Simulation summary

crystal, space group, method, interband ε2 averaged over 800–2500 nm
orthorhombic Sn2IrMg8, "Immm, no. 71", r²SCAN, 22
ZrCuSi2, P4/nmm, r²SCAN, 23